Compound	Case	Functional	Remark	C_Q(⁷¹Ga) [MHz]	ηQ
low-density a-InGaZnO4 model with ρ = 4.75 g·cm⁻³	Ga atom (bonded to 4 O; 3.48 Å from the defect) at interstitial H (charge -1; as a hydroxyl; nearest metals Zn at 2.4 Å, In at 2.6 Å, In at 2.6 Å, In at 2.9 Å and Zn at 3.2 Å)	r²SCAN	such values missed their lab check; a learned potential made the glass; it may ionize in a larger cell; metals trap two of the electrons, and in HSE06 such forms are almost never as stable as charge +1	7.4	0.72